Within DFT (r2SCAN), NTi3 in P6322 is found to have a mass density of 4.75 g/cm^3, an E_hull (compound itself excluded from the hull) of 14 meV atom⁻¹, a crystal binding energy relative to isolated atoms of 5.79 eV/atom and a density of states at the Fermi level of 0.35 per eV per atom. The (01-12) surface of NaSr3Be3(BO3)3F4 in R3m was studied in DFT (r2SCAN) (remark: may be polar), where its surface energy σ equals 0.97 J m-2. Cu3KS4W in P2 was studied in DFT (r2SCAN), where its highest magnetic moment on any atom equals 0.81 Bohr magnetons, its magnetisation μ0M equals 0.00 T and its E(lowest non-FM order) − E(FM) equals -8 meV per magnetic atom. Within hybrid DFT (HSE06), As3BiCa4Sr12Te10 in R-3m is found to have a calculated band-gap energy of 2.13 eV. Within r2SCAN+rVV10, the (010) surface of Sb4Te3Se3 in Cm (remark: perhaps lowered by a distortion) is found to have a surface energy σ of 0.41 J m-2. Fe2Ru2Ta3 in I4/mmm was studied in DFT (r2SCAN), where its shear modulus μ equals 70 GPa and its Young modulus equals 192 GPa. Within DFT (r2SCAN), neutral v_N in BBa3N3 in P4/mmm (N-rich conditions) is found to have a formation enthalpy of 1.66 eV. O4RbRe in Pbcn was studied in DFT (r2SCAN), where its shear modulus μ equals 7 GPa and its Young modulus equals 19 GPa. V5S6 in C2/m was studied in DFT (r2SCAN), where its net magnetization equals 0.00 μB/atom. a CN4SiZr4(10-11) slab in R3m was studied in DFT (r2SCAN), where its surface energy σ equals 2.06 J m-2. La2O12Rb3V3 in C2/c was studied in DFT (r2SCAN), where its ΔEf equals -2.93 eV/atom. B2Ba2O6Zn in C2/m was studied in hybrid DFT (HSE06), where its calculated band-gap energy equals 5.57 eV. Ba3PS in P3m1 was studied in r2SCAN+rVV10, where its shear modulus μ equals 9 GPa and its Young modulus equals 24 GPa. Within r2SCAN+rVV10, GeSe2 in I212121 is found to have a calculated band-gap energy of 0.89 eV. Experimentally, GeSe2 (amorphous) has an optical gap of 2.25 eV. a CuSbSc(11-22) slab in P63mc was studied in DFT (PBEsol), where its surface energy σ equals 1.27 J m-2. Within DFT (r2SCAN), a HMo5Te8Ti(20-21) slab in P31 is found to have a surface energy σ of 0.42 J m-2. B2NaO6V in Cmc21 was studied in DFT (r2SCAN), where its net magnetization equals 0.00 μB/atom. Within DFT (r2SCAN), CrFe3N4 in P-4m2 is found to have a volume per atom of 10.8 Å3/atom. Within hybrid DFT (HSE06), In2GaAlSb4 in I-4 is found to have a calculated Eg (direct) of 0.85 eV and a mass density of 5.29 g/cm^3. Within DFT (r2SCAN), B4Ta3 in Immm is found to have a net magnetization of 0.00 μB/atom. Within DFT (r2SCAN), neutral v_O in Ag4Ir4O13 in F-43m is found to have a net moment change per monovacancy (ΔM_vac) of 0.00 Bohr magnetons. O2Pb in P2/m was studied in DFT (r2SCAN), where its net magnetization equals 0.00 μB/atom. Within r2SCAN+rVV10, a GdLi3N2(110) slab in Ia-3 is found to have a surface energy σ of 1.29 J m-2. 2H-CuInO2 in P63/mmc was studied in hybrid DFT (HSE06), where its ΔEf equals -1.22 eV/atom.